optB86b-vdW on r2SCAN geometries gives a W-on-Hf substitution in HfB2 (space group P6/mmm) (element-rich limits at μi = μi(pure element) or where a vacancy formation energy reaches zero, other compounds neglected) (remark: not checked against measurements; may not be converged with the cell's size) a defect formation energy of dissolved W, Hf-rich chemical potentials, bulk W reference of 2.77 eV and a defect formation energy of dissolved W, B-rich chemical potentials, bulk W reference of -0.35 eV. PBEsol on HSE06 geometries predicts that a vacant O site adjacent to a Ga-on-Hf substitution in HfZrO4 (space group Pc) (polar orthorhombic polymorph, (001) planes occupied alternately by hafnium and zirconium, net charge +2, electron spin 1/2, at the oxygen position averaging 2.11 Å from 2 Hf and 1 Zr, symmetry close to C1) has a N↑ − N↓ summed over all Ga atoms of -0.01 electrons, a N↑ − N↓ summed over all Hf atoms of -0.01 electrons, a N↑ − N↓ summed over all O atoms of 1.03 electrons and a N↑ − N↓ summed over all Zr atoms of -0.02 electrons.